SnSi2Ge3 (Imm2), (010) surface, 18.0 Å film, hydrogen-capped | SCAN (remark: doubtful: it includes the strain energy of another functional's geometry) | excess energy per unit surface area vs. the bulk and free H₂ molecules: 0.256 J/m²
2H-SiC (P63mc), (10-10) surface, 5.3 Å film, hydrogen-capped | PET-OMAD-S (machine-learned potential) | excess energy per unit surface area vs. the bulk and free H₂ molecules: -0.022 J/m²